DFT results

At the DFT (r2SCAN) level, a W_Ti center in B2 TiRu [Pm3̄m] (25% W) (remark: doubtful) shows a density of states within about 0.4 eV of the Fermi level of 0.755 states/eV per atom.
At the DFT (LDA) level, hexagonal YSc₃B₈ [P6/mmm] shows a density of states within about 0.4 eV of the Fermi level of 0.313 states/eV per atom.
At the DFT (LDA) level, hexagonal HfMoN₂ [P6̄m2] shows a density of states within about 0.4 eV of the Fermi level of 0.531 states/eV per atom.
According to DFT (r2SCAN), a Mg_Ti center in monoclinic titanium monoaluminide [C2/m] (1 in 18) has a density of states within about 0.4 eV of the Fermi level of 0.594 states/eV per atom.
According to DFT (r2SCAN), a Va_O (q = 0) center (site 5 of 5) in tetragonal Re₃MoO₁₂ [P4/mmm] (32-atom cell) has a density of states within about 0.4 eV of the Fermi level of 0.254 states/eV per atom.
At the DFT-PBEsol level, trigonal Sn₇Si₅ [P3m1] shows a density of states within about 0.4 eV of the Fermi level of 0.201 states/eV per atom.
According to DFT-PBEsol, monoclinic Pt₂Ni₆GeSi₃ [Pm] (remark: doubtful: the average over energy may be far from the value at the Fermi level itself, and can even change the other way) has a density of states within about 0.4 eV of the Fermi level of 0.382 states/eV per atom.
At the DFT-PBEsol level, a neutral vanadium antisite on the Mo site in trigonal VMoN₂ [P3̄m1] (36-atom cell) shows a density of states within about 0.4 eV of the Fermi level of 0.460 states/eV per atom.
At the DFT-PBE level, an In_Re center in orthorhombic MoReS₂Te₂ [Imm2] (1 in 4) shows a density of states within about 0.4 eV of the Fermi level of 0.406 states/eV per atom.
According to DFT (r2SCAN), Sc substituting for Cr in Sr2CrHfO6 [Fm-3m] (1 in 4) has a density of states within about 0.4 eV of the Fermi level of 0.183 states/eV per atom, a spin polarisation near the Fermi level of 94.69 %, a net spin moment of the cell of 5 μB and a largest spin moment on one atom of 1.754 μB.
At the DFT-PBEsol level, a W_Ru (q = 0) center in hexagonal WRu [P6̄m2] (36-atom cell) shows a density of states within about 0.4 eV of the Fermi level of 0.913 states/eV per atom.
According to DFT (r2SCAN), a C_B center in rhombohedral Sc₃BIn [R3̄m] (1 in 7) (remark: doubtful) has a density of states within about 0.4 eV of the Fermi level of 0.646 states/eV per atom.